Relaxed structures from a DFT study of adsorbed atomic S on the (0001) surface of Ru (P63/mmc); unreconstructed, on the vicinal (01-19) surface with terraces 10.5 Å wide on average, between A and B steps in turn, one S per 8.1 Å of step

They can include metastable forms, forms that only their symmetry keeps from distorting, and reference structures, such as a clean host or a free molecule. Many lattices were held, and may come from another functional.

A slab (138 Ru and 1 S atoms), relaxed in PBEsol with the first 69 atoms held:
139
Lattice="8.0601 0 0 4.0301 21.3647 0 0 0 24.2" pbc="T T F"
Ru 2.687 12.112 5.488
Ru 5.373 12.112 5.488
Ru 8.06 12.112 5.488
Ru 1.343 1.81 5.565
Ru 4.03 1.81 5.565
Ru 6.717 1.81 5.565
Ru 4.03 14.392 5.949
Ru 6.717 14.392 5.949
Ru 9.403 14.392 5.949
Ru 2.687 4.09 6.026
Ru 5.373 4.09 6.026
Ru 8.06 4.09 6.026
Ru 5.373 16.673 6.41
Ru 8.06 16.673 6.41
Ru 10.747 16.673 6.41
Ru 1.343 6.371 6.487
Ru 4.03 6.371 6.487
Ru 6.717 6.371 6.487
Ru 2.687 8.651 6.949
Ru 5.373 8.651 6.949
Ru 8.06 8.651 6.949
Ru 4.03 18.954 6.872
Ru 6.717 18.954 6.872
Ru 9.403 18.954 6.872
Ru 5.373 21.234 7.333
Ru 8.06 21.234 7.333
Ru 10.747 21.234 7.333
Ru 4.03 10.932 7.41
Ru 6.717 10.932 7.41
Ru 9.403 10.932 7.41
Ru 2.687 2.15 7.794
Ru 5.373 2.15 7.794
Ru 8.06 2.15 7.794
Ru 2.687 13.213 7.871
Ru 5.373 13.213 7.871
Ru 8.06 13.213 7.871
Ru 1.343 4.431 8.255
Ru 4.03 4.431 8.255
Ru 6.717 4.431 8.255
Ru 4.03 15.493 8.332
Ru 6.717 15.493 8.332
Ru 9.403 15.493 8.332
Ru 2.687 6.711 8.717
Ru 5.373 6.711 8.717
Ru 8.06 6.711 8.717
Ru 5.373 17.774 8.793
Ru 8.06 17.774 8.793
Ru 10.747 17.774 8.793
Ru 4.03 8.992 9.178
Ru 6.717 8.992 9.178
Ru 9.403 8.992 9.178
Ru 4.03 20.054 9.255
Ru 6.717 20.054 9.255
Ru 9.403 20.054 9.255
Ru 2.687 11.272 9.639
Ru 5.373 11.272 9.639
Ru 8.06 11.272 9.639
Ru 1.343 0.97 9.716
Ru 4.03 0.97 9.716
Ru 6.717 0.97 9.716
Ru 4.03 13.553 10.1
Ru 6.717 13.553 10.1
Ru 9.403 13.553 10.1
Ru 2.687 3.251 10.177
Ru 5.373 3.251 10.177
Ru 8.06 3.251 10.177
Ru 5.373 15.834 10.562
Ru 8.06 15.834 10.562
Ru 10.747 15.834 10.562
Ru 1.344 5.533 10.633
Ru 4.029 5.533 10.633
Ru 6.717 5.529 10.636
Ru 4.029 18.119 11.009
Ru 6.717 18.121 11.007
Ru 9.404 18.119 11.009
Ru 2.687 7.816 11.105
Ru 5.376 7.822 11.094
Ru 8.058 7.822 11.094
Ru 5.375 20.413 11.494
Ru 8.058 20.413 11.494
Ru 10.747 20.413 11.495
Ru 4.03 10.113 11.57
Ru 6.717 10.113 11.555
Ru 9.403 10.113 11.57
Ru 2.687 1.308 11.965
Ru 5.373 1.309 11.967
Ru 8.06 1.309 11.967
Ru 2.687 12.382 12.041
Ru 5.37 12.382 12.038
Ru 8.063 12.382 12.038
Ru 1.338 3.585 12.429
Ru 4.036 3.585 12.429
Ru 6.717 3.577 12.424
Ru 4.031 14.652 12.515
Ru 6.717 14.659 12.509
Ru 9.402 14.652 12.515
Ru 2.687 5.848 12.86
Ru 5.369 5.861 12.875
Ru 8.065 5.861 12.875
Ru 5.373 16.929 12.942
Ru 8.061 16.929 12.942
Ru 10.747 16.927 12.945
Ru 4.034 8.132 13.316
Ru 6.717 8.143 13.318
Ru 9.399 8.132 13.316
Ru 4.032 19.211 13.395
Ru 6.717 19.21 13.396
Ru 9.402 19.211 13.395
Ru 2.687 10.475 13.822
Ru 5.392 10.477 13.811
Ru 8.042 10.477 13.811
Ru 1.341 0.162 13.882
Ru 4.032 0.162 13.882
Ru 6.717 0.155 13.884
Ru 4.032 12.737 14.207
Ru 9.401 12.737 14.207
Ru 6.717 12.753 14.208
Ru 2.687 2.422 14.268
Ru 5.369 2.419 14.273
Ru 8.064 2.419 14.273
Ru 5.376 14.999 14.648
Ru 8.058 14.999 14.648
Ru 1.336 4.685 14.719
Ru 4.038 4.685 14.719
Ru 6.717 4.697 14.725
Ru 10.747 14.996 14.651
Ru 4.03 17.31 15.099
Ru 6.717 17.307 15.097
Ru 9.404 17.31 15.099
Ru 2.687 6.997 15.201
Ru 5.414 6.979 15.155
Ru 8.019 6.979 15.155
Ru 5.374 19.466 15.497
Ru 8.06 19.466 15.497
Ru 10.747 19.465 15.498
Ru 4.022 9.18 15.596
Ru 6.717 9.172 15.567
Ru 9.411 9.18 15.596
S 2.687 8.166 17.193

A slab (138 Ru and 1 S atoms), relaxed in PBEsol with the first 69 atoms held:
139
Lattice="8.0601 0 0 4.0301 21.3647 0 0 0 24.2" pbc="T T F"
Ru 2.687 12.112 5.488
Ru 5.373 12.112 5.488
Ru 8.06 12.112 5.488
Ru 1.343 1.81 5.565
Ru 4.03 1.81 5.565
Ru 6.717 1.81 5.565
Ru 4.03 14.392 5.949
Ru 6.717 14.392 5.949
Ru 9.403 14.392 5.949
Ru 2.687 4.09 6.026
Ru 5.373 4.09 6.026
Ru 8.06 4.09 6.026
Ru 5.373 16.673 6.41
Ru 8.06 16.673 6.41
Ru 10.747 16.673 6.41
Ru 1.343 6.371 6.487
Ru 4.03 6.371 6.487
Ru 6.717 6.371 6.487
Ru 2.687 8.651 6.949
Ru 5.373 8.651 6.949
Ru 8.06 8.651 6.949
Ru 4.03 18.954 6.872
Ru 6.717 18.954 6.872
Ru 9.403 18.954 6.872
Ru 5.373 21.234 7.333
Ru 8.06 21.234 7.333
Ru 10.747 21.234 7.333
Ru 4.03 10.932 7.41
Ru 6.717 10.932 7.41
Ru 9.403 10.932 7.41
Ru 2.687 2.15 7.794
Ru 5.373 2.15 7.794
Ru 8.06 2.15 7.794
Ru 2.687 13.213 7.871
Ru 5.373 13.213 7.871
Ru 8.06 13.213 7.871
Ru 1.343 4.431 8.255
Ru 4.03 4.431 8.255
Ru 6.717 4.431 8.255
Ru 4.03 15.493 8.332
Ru 6.717 15.493 8.332
Ru 9.403 15.493 8.332
Ru 2.687 6.711 8.717
Ru 5.373 6.711 8.717
Ru 8.06 6.711 8.717
Ru 5.373 17.774 8.793
Ru 8.06 17.774 8.793
Ru 10.747 17.774 8.793
Ru 4.03 8.992 9.178
Ru 6.717 8.992 9.178
Ru 9.403 8.992 9.178
Ru 4.03 20.054 9.255
Ru 6.717 20.054 9.255
Ru 9.403 20.054 9.255
Ru 2.687 11.272 9.639
Ru 5.373 11.272 9.639
Ru 8.06 11.272 9.639
Ru 1.343 0.97 9.716
Ru 4.03 0.97 9.716
Ru 6.717 0.97 9.716
Ru 4.03 13.553 10.1
Ru 6.717 13.553 10.1
Ru 9.403 13.553 10.1
Ru 2.687 3.251 10.177
Ru 5.373 3.251 10.177
Ru 8.06 3.251 10.177
Ru 5.373 15.834 10.562
Ru 8.06 15.834 10.562
Ru 10.747 15.834 10.562
Ru 1.343 5.531 10.636
Ru 4.03 5.53 10.637
Ru 6.717 5.53 10.637
Ru 4.027 18.118 10.993
Ru 6.72 18.118 10.993
Ru 9.403 18.123 11.011
Ru 2.685 7.82 11.093
Ru 5.373 7.821 11.092
Ru 8.062 7.82 11.093
Ru 5.373 20.414 11.499
Ru 8.059 20.411 11.504
Ru 10.748 20.411 11.504
Ru 4.029 10.113 11.558
Ru 6.718 10.113 11.558
Ru 9.403 10.114 11.559
Ru 2.689 1.31 11.967
Ru 5.373 1.313 11.956
Ru 8.057 1.31 11.967
Ru 2.686 12.378 12.037
Ru 5.373 12.377 12.039
Ru 8.061 12.378 12.037
Ru 1.343 3.586 12.426
Ru 4.03 3.584 12.427
Ru 6.717 3.584 12.427
Ru 4.03 14.652 12.513
Ru 6.717 14.652 12.513
Ru 9.403 14.654 12.508
Ru 2.686 5.862 12.876
Ru 5.373 5.864 12.876
Ru 8.06 5.862 12.876
Ru 5.373 16.922 12.949
Ru 8.063 16.927 12.947
Ru 10.744 16.927 12.947
Ru 4.031 8.139 13.319
Ru 6.716 8.139 13.319
Ru 9.403 8.138 13.322
Ru 4.042 19.208 13.375
Ru 6.705 19.208 13.375
Ru 9.403 19.212 13.388
Ru 2.686 10.465 13.825
Ru 5.373 10.461 13.823
Ru 8.061 10.465 13.825
Ru 1.343 0.155 13.877
Ru 4.022 0.165 13.896
Ru 6.725 0.165 13.896
Ru 4.029 12.725 14.201
Ru 6.718 12.725 14.201
Ru 9.403 12.738 14.204
Ru 2.689 2.427 14.272
Ru 5.373 2.423 14.277
Ru 8.058 2.427 14.272
Ru 5.373 15.001 14.648
Ru 8.061 14.998 14.649
Ru 10.746 14.998 14.649
Ru 1.343 4.694 14.727
Ru 4.031 4.691 14.725
Ru 6.716 4.691 14.725
Ru 4.065 17.285 15.081
Ru 6.681 17.285 15.081
Ru 9.403 17.256 15.129
Ru 2.686 7.008 15.162
Ru 5.373 7.009 15.16
Ru 8.061 7.008 15.162
Ru 5.373 19.467 15.489
Ru 8.01 19.55 15.526
Ru 10.797 19.55 15.526
Ru 4.03 9.166 15.583
Ru 6.717 9.166 15.583
Ru 9.403 9.168 15.585
S 9.403 18.538 17.047

A slab (138 Ru and 1 S atoms), relaxed in PBEsol with the first 69 atoms held:
139
Lattice="8.0601 0 0 4.0301 21.3647 0 0 0 24.2" pbc="T T F"
Ru 2.687 12.112 5.488
Ru 5.373 12.112 5.488
Ru 8.06 12.112 5.488
Ru 1.343 1.81 5.565
Ru 4.03 1.81 5.565
Ru 6.717 1.81 5.565
Ru 4.03 14.392 5.949
Ru 6.717 14.392 5.949
Ru 9.403 14.392 5.949
Ru 2.687 4.09 6.026
Ru 5.373 4.09 6.026
Ru 8.06 4.09 6.026
Ru 5.373 16.673 6.41
Ru 8.06 16.673 6.41
Ru 10.747 16.673 6.41
Ru 1.343 6.371 6.487
Ru 4.03 6.371 6.487
Ru 6.717 6.371 6.487
Ru 2.687 8.651 6.949
Ru 5.373 8.651 6.949
Ru 8.06 8.651 6.949
Ru 4.03 18.954 6.872
Ru 6.717 18.954 6.872
Ru 9.403 18.954 6.872
Ru 5.373 21.234 7.333
Ru 8.06 21.234 7.333
Ru 10.747 21.234 7.333
Ru 4.03 10.932 7.41
Ru 6.717 10.932 7.41
Ru 9.403 10.932 7.41
Ru 2.687 2.15 7.794
Ru 5.373 2.15 7.794
Ru 8.06 2.15 7.794
Ru 2.687 13.213 7.871
Ru 5.373 13.213 7.871
Ru 8.06 13.213 7.871
Ru 1.343 4.431 8.255
Ru 4.03 4.431 8.255
Ru 6.717 4.431 8.255
Ru 4.03 15.493 8.332
Ru 6.717 15.493 8.332
Ru 9.403 15.493 8.332
Ru 2.687 6.711 8.717
Ru 5.373 6.711 8.717
Ru 8.06 6.711 8.717
Ru 5.373 17.774 8.793
Ru 8.06 17.774 8.793
Ru 10.747 17.774 8.793
Ru 4.03 8.992 9.178
Ru 6.717 8.992 9.178
Ru 9.403 8.992 9.178
Ru 4.03 20.054 9.255
Ru 6.717 20.054 9.255
Ru 9.403 20.054 9.255
Ru 2.687 11.272 9.639
Ru 5.373 11.272 9.639
Ru 8.06 11.272 9.639
Ru 1.343 0.97 9.716
Ru 4.03 0.97 9.716
Ru 6.717 0.97 9.716
Ru 4.03 13.553 10.1
Ru 6.717 13.553 10.1
Ru 9.403 13.553 10.1
Ru 2.687 3.251 10.177
Ru 5.373 3.251 10.177
Ru 8.06 3.251 10.177
Ru 5.373 15.834 10.562
Ru 8.06 15.834 10.562
Ru 10.747 15.834 10.562
Ru 1.344 5.532 10.638
Ru 4.029 5.532 10.638
Ru 6.717 5.529 10.636
Ru 4.03 18.12 11.01
Ru 6.717 18.12 11.008
Ru 9.404 18.12 11.01
Ru 2.687 7.818 11.091
Ru 5.37 7.817 11.092
Ru 8.063 7.817 11.092
Ru 4.045 10.102 11.541
Ru 9.388 10.102 11.541
Ru 5.375 20.415 11.495
Ru 8.059 20.415 11.495
Ru 10.747 20.413 11.494
Ru 6.717 10.114 11.555
Ru 2.687 1.312 11.966
Ru 5.372 1.311 11.966
Ru 8.061 1.311 11.966
Ru 2.687 12.399 12.029
Ru 5.367 12.379 12.053
Ru 8.067 12.379 12.053
Ru 1.344 3.588 12.428
Ru 4.029 3.588 12.428
Ru 6.717 3.587 12.424
Ru 4.027 14.645 12.522
Ru 9.406 14.645 12.522
Ru 6.717 14.656 12.509
Ru 2.687 5.869 12.886
Ru 5.374 5.857 12.877
Ru 8.06 5.857 12.877
Ru 5.375 16.928 12.944
Ru 8.059 16.928 12.944
Ru 10.747 16.928 12.947
Ru 6.717 8.133 13.317
Ru 4.035 8.15 13.328
Ru 9.398 8.15 13.328
Ru 4.03 19.212 13.395
Ru 6.717 19.21 13.397
Ru 9.404 19.212 13.395
Ru 2.687 10.396 13.722
Ru 5.4 10.451 13.795
Ru 8.034 10.451 13.795
Ru 1.344 0.161 13.88
Ru 4.029 0.161 13.88
Ru 6.717 0.161 13.883
Ru 6.717 12.755 14.211
Ru 2.687 2.433 14.272
Ru 5.376 2.425 14.271
Ru 8.058 2.425 14.271
Ru 4.067 12.739 14.276
Ru 9.367 12.739 14.276
Ru 5.369 14.989 14.649
Ru 8.065 14.989 14.649
Ru 1.343 4.694 14.728
Ru 4.031 4.694 14.728
Ru 6.717 4.683 14.727
Ru 10.747 15.035 14.66
Ru 4.031 17.308 15.1
Ru 6.717 17.318 15.099
Ru 9.402 17.308 15.1
Ru 2.687 7.022 15.174
Ru 5.376 7.012 15.165
Ru 8.057 7.012 15.165
Ru 5.373 19.469 15.499
Ru 8.061 19.469 15.499
Ru 10.747 19.465 15.499
Ru 4.04 9.183 15.607
Ru 6.717 9.159 15.579
Ru 9.394 9.183 15.607
S 2.687 11.366 15.795

A slab (138 Ru and 1 S atoms), relaxed in PBEsol with the first 69 atoms held:
139
Lattice="8.0601 0 0 4.0301 21.3647 0 0 0 24.2" pbc="T T F"
Ru 2.687 12.112 5.488
Ru 5.373 12.112 5.488
Ru 8.06 12.112 5.488
Ru 1.343 1.81 5.565
Ru 4.03 1.81 5.565
Ru 6.717 1.81 5.565
Ru 4.03 14.392 5.949
Ru 6.717 14.392 5.949
Ru 9.403 14.392 5.949
Ru 2.687 4.09 6.026
Ru 5.373 4.09 6.026
Ru 8.06 4.09 6.026
Ru 5.373 16.673 6.41
Ru 8.06 16.673 6.41
Ru 10.747 16.673 6.41
Ru 1.343 6.371 6.487
Ru 4.03 6.371 6.487
Ru 6.717 6.371 6.487
Ru 2.687 8.651 6.949
Ru 5.373 8.651 6.949
Ru 8.06 8.651 6.949
Ru 4.03 18.954 6.872
Ru 6.717 18.954 6.872
Ru 9.403 18.954 6.872
Ru 5.373 21.234 7.333
Ru 8.06 21.234 7.333
Ru 10.747 21.234 7.333
Ru 4.03 10.932 7.41
Ru 6.717 10.932 7.41
Ru 9.403 10.932 7.41
Ru 2.687 2.15 7.794
Ru 5.373 2.15 7.794
Ru 8.06 2.15 7.794
Ru 2.687 13.213 7.871
Ru 5.373 13.213 7.871
Ru 8.06 13.213 7.871
Ru 1.343 4.431 8.255
Ru 4.03 4.431 8.255
Ru 6.717 4.431 8.255
Ru 4.03 15.493 8.332
Ru 6.717 15.493 8.332
Ru 9.403 15.493 8.332
Ru 2.687 6.711 8.717
Ru 5.373 6.711 8.717
Ru 8.06 6.711 8.717
Ru 5.373 17.774 8.793
Ru 8.06 17.774 8.793
Ru 10.747 17.774 8.793
Ru 4.03 8.992 9.178
Ru 6.717 8.992 9.178
Ru 9.403 8.992 9.178
Ru 4.03 20.054 9.255
Ru 6.717 20.054 9.255
Ru 9.403 20.054 9.255
Ru 2.687 11.272 9.639
Ru 5.373 11.272 9.639
Ru 8.06 11.272 9.639
Ru 1.343 0.97 9.716
Ru 4.03 0.97 9.716
Ru 6.717 0.97 9.716
Ru 4.03 13.553 10.1
Ru 6.717 13.553 10.1
Ru 9.403 13.553 10.1
Ru 2.687 3.251 10.177
Ru 5.373 3.251 10.177
Ru 8.06 3.251 10.177
Ru 5.373 15.834 10.562
Ru 8.06 15.834 10.562
Ru 10.747 15.834 10.562
Ru 1.345 5.534 10.635
Ru 4.028 5.534 10.635
Ru 6.717 5.529 10.645
Ru 4.03 18.118 11.009
Ru 6.717 18.119 11.01
Ru 9.404 18.118 11.009
Ru 2.687 7.82 11.098
Ru 5.376 7.825 11.083
Ru 8.057 7.825 11.083
Ru 5.374 20.411 11.494
Ru 8.059 20.411 11.494
Ru 10.747 20.413 11.492
Ru 4.029 10.111 11.558
Ru 6.717 10.116 11.552
Ru 9.405 10.111 11.558
Ru 2.687 1.301 11.968
Ru 5.375 1.307 11.97
Ru 8.058 1.307 11.97
Ru 2.687 12.381 12.036
Ru 5.372 12.38 12.033
Ru 8.062 12.38 12.033
Ru 1.343 3.588 12.432
Ru 4.031 3.588 12.432
Ru 6.717 3.588 12.421
Ru 4.031 14.651 12.513
Ru 6.717 14.652 12.512
Ru 9.402 14.651 12.513
Ru 2.687 5.872 12.846
Ru 5.368 5.864 12.88
Ru 8.065 5.864 12.88
Ru 5.373 16.923 12.941
Ru 8.06 16.923 12.941
Ru 10.747 16.922 12.942
Ru 4.027 8.138 13.328
Ru 9.407 8.138 13.328
Ru 6.717 8.153 13.32
Ru 4.028 19.205 13.393
Ru 6.717 19.209 13.396
Ru 9.405 19.205 13.393
Ru 2.687 10.469 13.815
Ru 5.375 10.468 13.814
Ru 8.058 10.468 13.814
Ru 6.717 0.134 13.872
Ru 1.337 0.158 13.886
Ru 4.036 0.158 13.886
Ru 4.029 12.738 14.204
Ru 6.717 12.732 14.201
Ru 9.404 12.738 14.204
Ru 2.687 2.373 14.255
Ru 5.369 2.429 14.273
Ru 8.065 2.429 14.273
Ru 5.375 14.993 14.648
Ru 8.059 14.993 14.648
Ru 6.717 4.686 14.728
Ru 10.747 14.991 14.651
Ru 1.268 4.645 14.767
Ru 4.105 4.645 14.767
Ru 4.031 17.3 15.097
Ru 6.717 17.305 15.096
Ru 9.402 17.3 15.097
Ru 5.404 7.038 15.157
Ru 8.029 7.038 15.157
Ru 2.687 7.095 15.25
Ru 5.372 19.459 15.496
Ru 8.061 19.459 15.496
Ru 10.747 19.456 15.499
Ru 4.039 9.196 15.585
Ru 6.717 9.199 15.58
Ru 9.394 9.196 15.585
S 2.687 5.155 16.485
